Calculated properties

1. Ca₆AlSb₂ (P6̄2m): r²SCAN+rVV10 computed band gap Eg 0.0 eV